Simulation summary

crystal, space group, system, method, remark, result
Si, Fd-3m, "ordered alloy formed by replacing 1 out of every 32 Si atoms with Sn, neutral Si31Sn supercell, space group I-43m, uniaxial tension along [111], all other stress components relaxed", DFT (r2SCAN), on a k-mesh that may miss the band edges, "calculated band gap at 12.5% tensile strain (highest occupied to lowest unoccupied level, zero if the solute adds carriers) 0.15 eV; calculated band gap at 15% tensile strain (highest occupied to lowest unoccupied level, zero if the solute adds carriers) 0.00 eV; calculated band gap at 17.5% tensile strain (highest occupied to lowest unoccupied level, zero if the solute adds carriers) 0.00 eV; calculated band gap at 20% tensile strain (highest occupied to lowest unoccupied level, zero if the solute adds carriers) 0.00 eV; calculated band gap at 22.5% tensile strain (highest occupied to lowest unoccupied level, zero if the solute adds carriers) 0.00 eV"
corundum (Al2O3), -, "O_{i}–O_{i} pair, charge +1, spin 1/2, about C1 symmetry, nucleus: Al with 6 O at 1.77 to 2.16 Å, 2.85 Å from the atom with the most spin", hybrid DFT (HSE06), -, quadrupole coupling constant CQ(²⁷Al) -10.5 MHz; asymmetry parameter η 0.70; Voronoi atomic spin population ρ 0.002 electrons; local s-channel spin population (PAW-sphere projection) -0.001 electrons; integrated d spin density inside the atomic PAW sphere 0.001 electrons